{"formula": "BeZnSn2As4", "sg": "I-4", "xc": "r²SCAN", "mass per unit volume [g/cm^3]": 5.35, "energy above the convex hull of competing phases [meV atom⁻¹]": 5, "E_coh per atom [eV atom⁻¹]": 3.14}
{"formula": "IrOsSbTeS2", "sg": "Pca2_1", "case": "ISPIN = 1", "xc": "r2SCAN+rVV10", "atomic volume [Å³/atom]": 18}
{"formula": "Ta2AlB6", "sg": "P6/mmm", "xc": "r²SCAN", "atomic volume [Å³/atom]": 9}
{"formula": "CaY2Ir2GeSi2", "sg": "Cmcm", "case": "(0 0 1) surface", "xc": "r²SCAN", "surface formation energy [J/m^2]": 1.1}
{"formula": "Hf5Te2", "sg": "I4/mmm", "xc": "r2SCAN+D4", "mass per unit volume [g/cm^3]": 11.12, "energy above the convex hull of competing phases [meV atom⁻¹]": 28, "density of states at the Fermi energy [per eV per atom]": 0.44}
{"formula": "Ag31SbO16N16S8", "sg": "P1", "xc": "r2SCAN, without spin-orbit coupling, at 300 K", "conduction-band density of states effective mass [m_0]": 0.97, "hole density-of-states effective mass [m_0]": 3.78}
{"formula": "Na4Zr2Si3O12", "sg": "R-3c", "xc": "r²SCAN", "bulk modulus B_0 [GPa]": 102}
{"formula": "NaFeAs2O7", "sg": "P2_1/c", "xc": "r2SCAN+U", "E_f [eV atom⁻¹]": -1.6}